Computed values

Crystal & Symmetry & System & Method & Volume [Å³/atom] \\
\hline
Sr2ZrSnO6 & C2/m & +1.5% biaxial strain in the (001) plane & SevenNet-0 (machine-learned potential) & 14.3 \\
LiMg6GaO8 & P4/mmm & +2% uniaxial strain along [110] & CHGNet 0.3.0 (machine-learned potential) & 9.7 \\